According to HSE, tetragonal La<sub>4</sub>Sb<sub>3</sub>Bi in I4/mmm (remark: doubtful: the average over energy may be far from the value at the Fermi level itself, and can even change the other way) has a N(E) within ~0.4 eV of E<sub>F</sub> of 0.092 states/eV per atom.
According to DFT-LDA, Hf<sub>Pu</sub> in tetragonal PuRu<sub>2</sub>Si<sub>2</sub> in I4/mmm (1 in 5) has a N(E) within ~0.4 eV of E<sub>F</sub> of 1.499 states/eV per atom, a spin polarization ratio near the Fermi energy of 63.58 %, a total spin magnetic moment of the cell of 19.72 μ_B and a maximum local spin moment of 4.733 μ_B.